At the r²SCAN+rVV10 with HSE06 band edges level, a vacancy on the calcium sublattice in Ca2S5Sb2 (space group P2_1/c) (4e site at (0.33, 0.23, 0.17), most favorable growth conditions for the defect) shows a defect formation energy at the valence band maximum (q = +2) of 0.96 eV and a defect formation energy at the valence band maximum (q = -2) of 2.61 eV.

According to r²SCAN with HSE06 band edges, interstitial As in chalcopyrite BeSnAs2 (space group I-42d) (in the growth that favours it most) has a defect formation energy at the valence band maximum (q = +3) of 3.48 eV, a defect formation energy at the valence band maximum (q = +2) of 3.14 eV, a defect formation energy at the valence band maximum (q = +1) of 3.16 eV, a defect formation energy at the valence band maximum (q = 0) of 3.41 eV, a defect formation energy at the valence band maximum (q = -1) of 4.08 eV and a defect formation energy at the valence band maximum (q = -3) of 7.56 eV.